When Pb2SnZnSe4 (space group Pm) is calculated with GGA-PBEsol, the onset of strong absorption (10 per μm) is 1.703 eV, the reflectance at 589 nm is 41.44 %, the refractive index at 589 nm is 4.197, the extinction coefficient at 589 nm is 1.289, the refractive index at 193 nm is 1.303 and the extinction coefficient at 193 nm is 1.863.
We ran r²SCAN on yavapaiite-type SrGeP2O8 (space group C2/m) (-1.2% (001) biaxial strain) and found that its onset of strong absorption (10 per μm) is 6.592 eV, its reflectance at 589 nm is 6.643 %, its refractive index at 589 nm is 1.694, its extinction coefficient at 589 nm is 0.000, its refractive index at 193 nm is 2.003 and its extinction coefficient at 193 nm is 0.065.
We ran r²SCAN0 on Al2PbZrO6 (space group R3) and found that its onset of strong absorption (10 per μm) is 5.760 eV, its reflectance at 589 nm is 12.05 %, its refractive index at 589 nm is 2.063, its extinction coefficient at 589 nm is 0.000, its refractive index at 193 nm is 2.436 and its extinction coefficient at 193 nm is 0.261.
We ran TASK on Ca3As2 (space group P63/mmc) and found that its onset of strong absorption (10 per μm) is 3.394 eV, its reflectance at 589 nm is 16.31 %, its refractive index at 589 nm is 2.355, its extinction coefficient at 589 nm is 0.000, its refractive index at 193 nm is 1.753 and its extinction coefficient at 193 nm is 1.774.
When CsKGe2P2 (space group P3m1) is calculated with LAK, the onset of strong absorption (10 per μm) is 2.159 eV, the reflectance at 589 nm is 30.20 %, the refractive index at 589 nm is 3.385, the extinction coefficient at 589 nm is 0.413, the refractive index at 193 nm is 1.411 and the extinction coefficient at 193 nm is 1.762.
We ran r²SCANh on B8N2AsP3Sb2 (space group C2) and found that its onset of strong absorption (10 per μm) is 3.426 eV, its reflectance at 589 nm is 28.38 %, its refractive index at 589 nm is 3.280, its extinction coefficient at 589 nm is 0.000, its refractive index at 193 nm is 3.042 and its extinction coefficient at 193 nm is 2.818.
When ordered Mg0.5Cd0.5Se (space group Amm2) (+0.5% (100) biaxial strain) is calculated with r²SCAN, the onset of strong absorption (10 per μm) is 3.231 eV, the reflectance at 589 nm is 19.52 %, the refractive index at 589 nm is 2.575, the extinction coefficient at 589 nm is 0.134, the refractive index at 193 nm is 2.267 and the extinction coefficient at 193 nm is 1.439.
When ordered Cd0.4Zn0.6S0.8Te0.2 (space group R3m) (in the Mg2Zn3S4Te lattice) is calculated with M08-SO, the onset of strong absorption (10 per μm) is 4.828 eV, the reflectance at 589 nm is 15.89 %, the refractive index at 589 nm is 2.326, the extinction coefficient at 589 nm is 0.001, the refractive index at 193 nm is 3.158 and the extinction coefficient at 193 nm is 0.827.